{"compound": "low-density non-crystalline InGaZnO4 (mass density 5.24 g/cm³)", "system": "Zn atom (bonded to 3 O; to 4 O without the defect; 3.09 Å from the defect) at an O vacancy (charge +2; the missing O was bonded to 1 In, 1 Ga and 1 Zn; nearest metals In at 1.8 Å, Zn at 2.1 Å, Ga at 2.5 Å, Zn at 2.8 Å and Zn at 3.1 Å)", "method": "LAK on r2SCAN geometries", "remark": "such values missed their lab check; a learned potential made the glass; includes a lasting rearrangement of the glass", "⁶⁷Zn quadrupolar coupling constant C_Q [MHz]": 48.4}